Computed values

When Sr₄Ti₃O₁₀ in the Ruddlesden-Popper structure with lanthanum on strontium sites and scandium on titanium sites (2 La and 2 Sc in 2 formula units) (most stable arrangement identified, P1 cell fully relaxed at 0 GPa) is calculated with PBEsol (remark: not checked against measurements; the Ruddlesden-Popper cell can't hold tilts that may lower it), the minimum Γ-point optical phonon wavenumber (34-atom cell, without LO/TO splitting) is 46 1/cm and the max. optical phonon freq. at Γ (34-atom cell, no NAC) is 788 1/cm. We ran PBEsol on Mg-doped rock-salt CaO (2 Mg replacing Ca in 16 formula units) (one quasi-random cell, stress-free, space group Fmmm) (remark: not checked against measurements) and found that its minimum Γ-point optical phonon wavenumber (32-atom cell, without LO/TO splitting) is 144 1/cm and its max. optical phonon freq. at Γ (32-atom cell, no NAC) is 502 1/cm.